trigonal K2GeF6 by r2SCAN+rVV10 → self-trapped hole (STH) binding energy 1.65 eV, position of the hole polaron level relative to the valence band edge 4.07 eV, hole polaron migration barrier 0.00 eV
Ta3SmO9 (space group Pmc2_1) by r²SCAN → self-trapped hole (STH) binding energy 1.00 eV, position of the hole polaron level relative to the valence band edge 2.24 eV